DFT results

At the DFT-PBEsol level, the band of the bend of OH bonded to Si (the higher in wavenumber of 2 such; one mode per cell) at the reacting site after the step O-H* + SiPh(OMe)3 → O-SiPh(OMe)2* + MeOH on low-cristobalite SiO$_2$(101) (single-silanol coverage: 4.9 nm⁻²) (1.6 nm² surface cell) (remark: such values missed their lab check in r2SCAN+rVV10; the product may have lower forms) shows a harmonic wavenumber of 1050 cm⁻¹.

At the rev-vdW-DF2 level, the band of the bend of SiH bonded to three Si (2 modes per cell) at the reacting site after the step SiH3Cl(g) → SiH2Cl* + H* (at the two atoms of one dimer (bare Si and bare Si)) on clean 2×1-reconstructed Si(001) surface (2.4 nm² surface cell) (remark: the product may have lower forms) shows a harmonic vibrational frequency (intensity-weighted average) of 592 cm⁻¹.

According to HSE06 at r²SCAN's lattice, interstitial C next to interstitial N in 4H-SiC (space group P63mc) (4H polytype, charge -1, C1 symmetry, local vibrational mode: the highest of 7, shared by the defect's N and C) has a harmonic wavenumber of 1334 cm⁻¹.

According to RPBE at r²SCAN's lattice, N$_{O}$ in monoclinic HfO$_2$ (space group P2$_1$/c) (charge +2, at a 3-fold site of O, C1 symmetry, local vibrational mode: the only one, mainly a stretch of O-N) (remark: its lab check passed, but had no case like this) has a harmonic wavenumber of 950 cm⁻¹.